Calculated properties

With r²SCAN, we obtain for an O atom (bonded to 1 In, 1 Ga and 2 Zn; 3.48 Å from the defect) at an O vacancy holding one H (charge +1; as H on metal; the missing O was bonded to 1 In and 3 Zn; nearest metals Zn at 1.9 Å, Zn at 2.0 Å, In at 2.0 Å, Zn at 2.8 Å and Zn at 3.3 Å) in a-InGaZnO4 (remark: such values missed their lab check; a learned potential made the glass; includes a lasting rearrangement of the glass) a ¹⁷O quadrupolar coupling constant C_Q of -2.92 MHz and an EFG tensor asymmetry of 0.59.